Simulation summary

According to HSE06 hybrid DFT, Cd2 Hf1 O6 Sn1 [R3] has a computed minimum direct band gap of 3.602 eV.